{"formula": "monoclinic AsFO", "sg": "Cc", "case": "external pressure of 2 GPa", "xc": "HSE06+BSE", "binding energy Eb of the lowest-energy direct exciton [eV]": 0.884, "lowest optically allowed excitonic transition energy [eV]": 4.605, "index of refraction n at a wavelength of 589 nm accounting for electron-hole attraction": 1.974}
{"formula": "Ru2CoAl", "sg": "P4/mmm", "xc": "DFT (PBEsol)", "net magnetic moment μ [μB/atom]": 0.4}